First-principles data

Compound & Case & Theory & Remark & BE(O 1s) relative to E$_{vac}$ of the surface prior to adsorption (single-line experimental calibration) [eV] & O 1s relative binding energy (substrate line set to zero) [eV] & Initial-state component of the O 1s binding energy shift with respect to the substrate line [eV] & O 1s final-state shift vs. the substrate line [eV] \\
\hline
amorphous InGaZnO$_4$ surface at a coverage of 6.9 OH per nm² & surface O atom (bonded to H and 2 Zn, and to Si of the adsorbate; 1.7 Å below the adsorbate-free surface's top heavy atom) beside intact adsorbed SiCl4, at a coverage of 0.86/nm² & r²SCAN ΔSCF on r²SCAN+rVV10 geometries & its lab check passed, but had no case like this; one small patch, and a learned potential made the glass; the surface is metastable, as it has a lower form; at best metastable, as a reacted form is lower & 537.51 & 2.96 & 1.78 & 1.18 \\